When RbCuS (Cmcm) is calculated with r2SCAN meta-GGA (remark: without LO-TO splitting), the top optical phonon is 418 cm-1.
We ran DFT (PBEsol) on InGa₃NAs₃ (Pm) (+1% biaxial strain in the (010) plane) (remark: without LO-TO splitting) and found that its top optical phonon is 524 cm-1.
When Pb₃HgSe₄ (P4/mmm) is calculated with PET-OMat-S (machine-learned potential) (remark: without LO-TO splitting), the top optical phonon is 147 cm-1.
We ran r²SCAN+D3(BJ)-ATM on LuCuOTe (P4/nmm) (remark: without LO-TO splitting) and found that its top optical phonon is 524 cm-1.
We ran r²SCAN+D3(BJ) on antimony tribromide (SbBr₃) (P-1) (at 4 GPa) (remark: without LO-TO splitting) and found that its top optical phonon is 209 cm-1.
We ran DFT (PBEsol) on Zn4SSe3 (P3m1) (remark: without LO-TO splitting) and found that its top optical phonon is 314 cm-1.
When WAlO₄ (C2/m) (-0.5% biaxial strain in the (010) plane) is calculated with HSE06 hybrid DFT (remark: without LO-TO splitting), the top optical phonon is 920 cm-1.
When Co₂PtNi (I4/mmm) is calculated with EAM (force field) (remark: without LO-TO splitting), the top optical phonon is 280 cm-1.